First-principles data

crystal, symmetry, case, method, result
half-Heusler ZrPtPb, -, -, DFT (r2SCAN), lowest optical-branch frequency at the BZ center (negative for an imaginary mode) 141.0 cm^-1; average lattice thermal conductivity at room temperature 10.90 W/(m·K); directionally averaged lattice thermal conductivity at room temperature without isotope scattering 11.04 W/(m·K)
Ti2Pt2Ni2InAl, P-4m2, 9 GPa, MACE-MPA-0 (machine-learned potential), lowest optical-branch frequency at the BZ center (negative for an imaginary mode) 81.88 cm^-1